Simulation summary

crystal, symmetry, case, functional, remark, result
vysotskite (PdS), P42/m, "Ca substituting for Pd (site 3 of 3), 1 in 16", GGA-PBEsol, -, calculated energy separation between the highest filled and lowest empty states 0.125 eV
Sn2Ge3Si7, Pm, "neutral Si vacancy (site 4 of 7), 24-atom cell", HLE17, -, calculated energy separation between the highest filled and lowest empty states 0.000 eV
chalcopyrite CdGeP2, I-42d, "Sn substituting for P, 1 in 16", HSE, -, calculated energy separation between the highest filled and lowest empty states 0.379 eV; total spin moment per cell 1 μB; largest on-site spin moment 0.287 μB
rhombohedral BiAlO₃, -, "Al-site Sb (Sb(Al)), site fraction 1/8", DFT-LDA, -, calculated energy separation between the highest filled and lowest empty states 1.279 eV
Hf3ZrS5Te3, Pm, "neutral Te vacancy (next to 1 Hf and 2 Zr), 24-atom cell", r2SCANh, "doubtful: a hybrid seldom loses a moment, so this one has probably kept a false state from its start", calculated energy separation between the highest filled and lowest empty states 0.000 eV; total spin moment per cell 0.000 μB; largest on-site spin moment 0.059 μB
Si₆CGe₅, C222, "Si-site Al (Al(Si)) (next to 1 C), site fraction 1/12", HSE, -, calculated energy separation between the highest filled and lowest empty states 0.000 eV
Ag₈Hg₄Ge₄PS₁₅, Cm, -, HSE, -, calculated energy separation between the highest filled and lowest empty states 0.000 eV
NbAs2, C2/m, "Ni substituting for As (8-fold site), 1 in 24", GGA-PBEsol, -, calculated energy separation between the highest filled and lowest empty states 0.000 eV